Q: What does BLYP give for B3 ZnO?
A: The harmonic average of the effective mass of holes over crystal directions is 0.383 mₑ.
As measured, ZnO (wurtzite, P63mc) has a hole mass of 0.58 m_e.

Task: estimate the rSCAN result for NaScHf2O6 (I-42m).
Answer: computed band gap 3.53 eV

Q: What does MACE-MPA-0 (machine-learned potential) give for MgAl2ZrO6 (R32)?
A: The V/N is 9.7 Å3/atom.

Task: estimate the DFT (r2SCAN) result for cubic CsPbBr3 (Pm-3m).
Answer: mass density 4.603 g/cm3, nearest-neighbor distance averaged over all atoms 3.214 Å, length of lattice vector a 5.936 Å and mean distance between the lead site and the 6 closest atoms 2.968 Å
In the lab, it shows a = 5.874 Å (perovskite, high-temperature form). In the lab, CsPbBr3 (orthorhombic, Pnma) shows a density of 4.87 g/cm³ (300 K).

Q: What does PBE+D3(BJ) give for CuZnO2 (P3m1) (remark: doubtful: it includes the strain energy of another functional's geometry)?
A: The enthalpy of formation is -0.85 eV atom⁻¹.

Task: estimate the DFT (r2SCAN) result for Ge2VSbS5 (P3m1).
Answer: maximum spin magnetic moment on a single atom 1.945 Bohr magnetons

Task: estimate the DFT-PBEsol result for Ni2AsBr (P-6m2) (on the lattice of Ni2PBr).
Answer: nearest-neighbor distance averaged over all atoms 2.392 Å and mean distance between the arsenic site and the 6 closest atoms 2.318 Å

Task: estimate the PBE+D3(BJ) result for AlB6Sb7 (Fmm2).
Answer: mass density 5.061 g/cm3, nearest-neighbor distance averaged over all atoms 2.172 Å, length of lattice vector a 6.994 Å, length of lattice vector b 27.08 Å, unit cell dimension c 6.541 Å and average distance from the Sb site to the atoms in its nearest-neighbour shell 2.160 Å